First-principles data

formula & space group & case & method & remark & result \\
\hline
V_O+2H complex in a-InZnO (In:Zn = 1:5) & - & mean over sites & HISS & a learned potential made the glass; not checked against measurements; a larger cell would probably lower r2SCAN's barrier at most sites & lowest single-hop barrier (charge 0, from two H on metals to one H on metal and a hydroxyl) 1.47 eV \\
gaseous SeOF3 & - & name: trifluorooxoselenium & binary-encounter-Bethe (BEB) theory on Hartree-Fock orbitals with an ωB97M-V threshold & not checked against measurements & electron-impact ionization rate coefficient (Maxwellian electrons, kT = 2 eV) 1.7e-17 m³/s; electron-impact ionization rate coefficient (Maxwellian electrons, kT = 3 eV) 2.5e-16 m³/s; electron-impact ionization rate coefficient (Maxwellian electrons, kT = 5 eV) 2.9e-15 m³/s; electron-impact ionization rate coefficient (Maxwellian electrons, kT = 10 eV) 2.5e-14 m³/s \\
transformation of SiF$_3$(GeH$_3$) plus H$_2$O$_2$ into SiF$_3$(OGeH$_3$) plus H$_2$O under aqueous conditions & - & undissociated molecules at 1 mol/L in pure water, no explicit solvent & ωB97M-V/SMD//B3LYP-D4 & checked against only a few measurements & Gibbs energy of reaction at 25 °C -467.9 kJ/mol; electronic energy of reaction -483.6 kJ/mol \\
the Σ27 (115)[1-10] symmetric tilt grain boundary in rock-salt TiC & - & - & RPBE & not checked against measurements & grain boundary energy 1.568 J/m² \\
bond scission of adsorbed CH$_{2}$C(O)CHCC(C)CC that gives CHC(O)CHCC(C)CC* and H* on ruthenium (10$\bar{1}$1) & - & - & rev-vdW-DF2 & not checked against measurements & reaction energy (each species adsorbed separately) -0.10 eV \\
Ru in place of one Si atom in the top plane of the Si-terminated TaSi2(10-12) surface & - & Ru relaxes off the site & BEEF-vdW on rescaled rev-vdW-DF2 geometries & the same calculation in rev-vdW-DF2 missed its lab check on pure metals & substitution energy (Ru taken from solid Ru, Si returned to solid Si) 1.69 eV; segregation energy (from the like site 4.2 Å deep, negative if this site is favored) 0.06 eV \\
CuAl$_2$ (copper dialuminide) & I4/mcm & neutral V$_{Al}$ defect, removed Al referred to the pure element & PBEsol on rescaled r²SCAN geometries & not checked against measurements & formation energy 1.52 eV \\
reaction TiI4* + Si* → TiI3* + SiI* on Si-terminated C49-TiSi2(021) (axes a < c < b) & - & - & harmonic transition-state theory on r²SCAN+rVV10//rev-vdW-DF2 & the same calculation in rev-vdW-DF2 missed its lab check on barriers; the surface itself rearranges & log10 of the forward rate constant in s⁻¹ (200 °C, per site at unit coverages) 7.9; log10 of the forward rate constant in s⁻¹ (300 °C, per site at unit coverages) 8.7; log10 of the forward rate constant in s⁻¹ (400 °C, per site at unit coverages) 9.3; log10 of the backward rate constant in s⁻¹ (300 °C, per site at unit coverages) 6.0 \\
the aqueous cleavage of the Si-N bond of Si(NH2)2F-N(SiH3)2 (a cluster model of silicon nitride) by water (helped by H3PO4) & - & 3 further explicit waters, etchant at 1 mol/L, associative path & r²SCAN-D4/SMD//B3LYP-D4 & this method missed its lab check & Gibbs energy of the reactant complex relative to the separated reactants (25 °C) 17.0 kJ/mol; Gibbs energy of the first transition state relative to the separated reactants (Si-O forms, 25 °C) 23.9 kJ/mol; Gibbs energy of the first intermediate relative to the separated reactants (adduct, 25 °C) -2.2 kJ/mol; Gibbs energy of the second intermediate relative to the separated reactants (adduct, 25 °C) -23.2 kJ/mol; Gibbs energy of the third transition state relative to the separated reactants (H transfer, 25 °C) -21.4 kJ/mol; Gibbs energy of the third intermediate relative to the separated reactants (adduct, 25 °C) -48.6 kJ/mol \\
gaseous Ni(CO)3(N2) & - & name: tricarbonyl(dinitrogen)nickel & binary-encounter-Bethe (BEB) theory on Hartree-Fock orbitals with an ωB97M-V threshold & not checked against measurements; its ionization threshold is unsure; Hartree-Fock's electronic state may differ from DFT's & total electron-impact ionization cross section at 70 eV 12.7 Å²; total electron-impact ionization cross section at 100 eV 13.4 Å²; total electron-impact ionization cross section at 200 eV 12.2 Å²; total electron-impact ionization cross section at 500 eV 8.16 Å²; total electron-impact ionization cross section at 1000 eV 5.24 Å² \\
one Ti atom on a perfect, vacancy-free 1T-PtS$_2$ ML sheet (freestanding) & - & - & RPBE on r²SCAN+rVV10 geometries & not checked against measurements; may not be converged; a trap on the path costs more to leave & barrier to pass through the sheet from where it lands 0.44 eV \\
fcc copper(111) electrodes sandwiching roughly 10 Å of melt-quenched W$_5$Si$_3$ & - & the lowest in energy of 3 small samples, listed from the bottom up, close-packed rows parallel, the two leads twinned & LAK + Landauer transport & the same calculation in r2SCAN missed its lab check on sharp joins of pure metals; a learned potential made the glass & specific resistance 2.54 fΩ m²; mean electron reflection probability 73.9 %; Landauer conductance per area 0.2909 ×10¹⁵ S/m² \\
amorphous In-Ga-Zn-O (In:Ga:Zn = 3:1:2) & - & O atom (bonded to 3 In; 3.93 Å from the defect) at an O vacancy holding one H (charge -1; as H on metal; the missing O was bonded to 4 In; nearest metals In at 1.9 Å, In at 2.0 Å, In at 2.3 Å, In at 2.3 Å and Ga at 3.5 Å) & DFT-r2SCAN & not checked against measurements; a learned potential made the glass; metals trap two of the electrons, and in HSE06 such forms are almost never as stable as charge +1; without the cell's charged background, about 0.2 eV higher per unit of positive charge; with the core hole its sign may differ & initial-state O 1s binding-energy shift (relative to its element's mean in the defect-free film) -0.39 eV; initial-state O 1s binding-energy shift (relative to the same atom without the defect) -0.04 eV \\
amorphous In-Ga-Zn-O (In:Ga:Zn = 1:1:2) & - & In atom (neighbours O at 2.09, 2.09, 2.28 and 2.34 Å; nearest metal Zn at 3.00 Å; 1.6 Å from the defect) with the most spin in its sphere at an O vacancy holding one H (charge 0; as H on metal; the missing O was bonded to 1 In and 2 Zn; nearest metals In at 1.6 Å, Zn at 2.2 Å, Zn at 2.4 Å, Zn at 3.1 Å and Ga at 3.4 Å) & HSE06 on r²SCAN geometries & not checked against measurements; a learned potential made the glass; it may ionize in a larger cell; this method's Ga and In couplings were 30 to 70% too small in two measured radicals; the isotropic part lacks core polarization; this form is never the stable one in HSE06 & isotropic ¹¹⁵In hyperfine coupling 3608 MHz; principal ¹¹⁵In hyperfine value (smallest in size) 3527 MHz; principal ¹¹⁵In hyperfine value (middle in size) 3533 MHz; principal ¹¹⁵In hyperfine value (largest in size) 3765 MHz \\
amorphous In-Ga-Zn-O (In:Ga:Zn = 2:2:1) & - & O atom (bonded to 1 In, 1 Ga and 2 Zn at 1.88 to 2.16 Å), defect-free, quenched sample 2 & r²SCAN with semicore states & such values missed their lab check; a learned potential made the glass & quadrupole coupling C_Q of ¹⁷O 2.10 MHz \\
α-cristobalite SiO$_2$(101) surface with 4.9 Si-CH$_3$ groups per nm² & - & O atom (in C5H8O2; bonded to C, and to Si of the surface; accepting an H bond from O) of reacted acetylacetone (enol) (turned into C6H11O2 (with CH3 from the slab, on Si)), coverage 0.61 per nm² & r²SCAN ΔSCF on r²SCAN+rVV10 geometries & its lab check passed, but had no case like this; other products may be lower & core-level O 1s binding energy (from the vacuum level of the adsorbate-free surface, calibrated to one measured line) 536.79 eV; core-level O 1s binding-energy shift (relative to the substrate's own line) -0.03 eV; initial-state part of the O 1s shift (relative to the substrate's own line) 0.36 eV; final-state (screening) part of the O 1s shift (relative to the substrate's own line) -0.39 eV \\
breaking of the Si-Sn bond in a cluster model of SiGeSn, SiH$_3$-SnH$_3$, on reaction with HF$_2$⁻ in the aqueous phase & - & 3 further explicit waters, etchant at 1 mol/L, associative path & r²SCAN-D4/SMD//B3LYP-D4 & this method missed its lab check & Gibbs energy of the product complex relative to the separated reactants (25 °C) -44.5 kJ/mol \\
xenon–mercury neutral-atom pair in isolation & - & lowest electronic state found, head-on collision, by centre-of-mass energy & scalar-relativistic ωB97M-V & not checked against measurements & distance of closest approach (at 1 eV) 2.722 Å; distance of closest approach (at 3 eV) 2.350 Å; distance of closest approach (at 10 eV) 1.956 Å; distance of closest approach (at 30 eV) 1.631 Å; distance of closest approach (at 100 eV) 1.310 Å; distance of closest approach (at 300 eV) 1.049 Å \\
bare (111) face of copper & - & MoCl5 adsorbed on a full inhibitor layer of ethanol (bound by EtOH → C2H5O* + ½ H2; 4.7 per nm²), less one molecule per cell,, 1.48 nm² cell & r²SCAN+rVV10 & not checked against measurements; the inhibitors move aside, over an unknown barrier & molecular adsorption energy (negative if bound) -3.89 eV \\
amorphous Al2O3 with 7.2 OH per nm² & - & reaction O-H* + AlMe2(OiPr) → O-AlMe(OiPr)* + CH4 (AlMe2(OiPr) = isopropoxodimethylaluminium) at a full inhibitor layer of acetylacetone (enol) (bound by Hacac + OH* → C5H7O2* + H2O; 3.6 per nm²), less one molecule per cell,, 1.11 nm² cell, gas at 10 Pa & transition-state theory on ωB97M-V//r²SCAN+rVV10 & not checked against measurements; one patch of a glass that a learned potential made; the slab has a lower form; with estimated vibrations & log10 of the net rate per site in s⁻¹, ignoring competing reactions (150 °C) 0.5; log10 of the net rate per site in s⁻¹, ignoring competing reactions (250 °C) 0.6; log10 of the net rate per site in s⁻¹, ignoring competing reactions (350 °C) 0.1 \\
low-density a-InGaZnO$_4$ model with ρ = 5.53 g·cm⁻³ & - & In atom (neighbours O at 2.03, 2.11, 2.21, 2.24 and 2.27 Å; nearest metal Ga at 2.91 Å; 4.86 Å from the defect) at an O vacancy (charge +1; the missing O was bonded to 1 In, 1 Ga and 1 Zn; nearest metals In at 2.3 Å, Zn at 2.3 Å, Ga at 2.6 Å, Zn at 3.2 Å and Zn at 3.4 Å) & LAK on r²SCAN geometries & not checked against measurements; a learned potential made the glass; it may ionize in a larger cell; the isotropic part lacks core polarization & isotropic ¹¹⁵In hyperfine coupling 74.0 MHz; principal ¹¹⁵In hyperfine value (smallest in size) 71.0 MHz; principal ¹¹⁵In hyperfine value (middle in size) 72.0 MHz; principal ¹¹⁵In hyperfine value (largest in size) 77.0 MHz \\
iron–bismuth neutral-atom pair in isolation & - & lowest electronic state found, head-on collision, by centre-of-mass energy & scalar-relativistic ωB97M-V & not checked against measurements & distance of closest approach (at 1000 eV) 0.665 Å; distance of closest approach (at 3000 eV) 0.4845 Å \\
bulk ferroelectric HfO$_2$ (Pca2_1) & - & stress-free & HSE06 on r²SCAN+rVV10 geometries & not checked against measurements & theoretical band gap 6.12 eV \\
r-TiO$_2$ (rutile phase) & - & (111) film strained 25% of the way to the lattice of RhO2, space group C2/m, the ideal rutile cell's axes a ≤ b, single domain at 0 K and fixed strain & r²SCAN+rVV10 with PBEsol's Born charges and ε∞ & this method missed its lab check; its symmetry isn't settled; undoped rutile TiO2 comes out much too soft & permittivity between fields of ±1 MV/cm (normal to the film) 260; polarization induced by 1 MV/cm (normal to the film) 22.97 μC/cm²; energy density stored at 1 MV/cm (normal to the film) 9.54 J/cm³ \\